DFT results

Calculations on the Si-Si pair (Si_Hf–Si_Hf) in monoclinic HfO2 with r²SCAN (remark: some electrons of Si_Hf–Si_Hf(-4) may be the host's own; Si_Hf–Si_Hf(-4) may not be converged; some electrons of Si_Hf(-2) may be the host's own) yield a binding energy (positive if they attract) (Si_Hf(-2) + Si_Hf(-2) → Si_Hf–Si_Hf(-4)) of -0.37 eV.